Q: What does PBEsol+DMFT give for CrMn2GeN (100) (I4/mcm) (5.2 Å film)?
A: The largest lasting moment of a d shell in the paramagnet is 3.209 μB and the largest instantaneous moment of a d shell is 3.437 μB.